Cs2LiTiCl6 (space group Immm) by HSE => theoretical VBM–CBM gap 2.56 eV
SrCuScSe$_2$S (space group Cmcm, no. 63) by HSE => theoretical E$_g$^dir 1.99 eV, theoretical band-gap energy (incl. SOC) 1.59 eV
Ti$_4$CrC$_5$ (space group R$\bar{3}$m, no. 166) by r²SCAN => plasma frequency ω$_p$ 3.13 eV, rms band velocity at the Fermi level 3.64 ×10⁵ m/s, ρ$_{0λ}$ product 20.5 ×10⁻¹⁶ Ω m², lowest plasma frequency ω$_p$ 2.60 eV, largest principal plasma frequency 3.37 eV, electrical resistivity times electron mean free path (ρ·λ) for transport along the best axis 17.1 ×10⁻¹⁶ Ω m²
C$_{16}$H$_{34}$Cu$_2$N$_8$O$_2$PtS$_4$ (space group P$\bar{1}$, no. 2) by r2SCAN+rVV10 => EFG V$_{zz}$ (Cu) -8.42 ×10²¹ V/m², η of the EFG at Cu 0.18, absolute value of eQV_zz/h at the copper nucleus 44.8 MHz, frequency of the uppermost Cu NQR line 22.5 MHz, EFG V$_{zz}$ (O) 9.87 ×10²¹ V/m², η of the EFG at O 0.72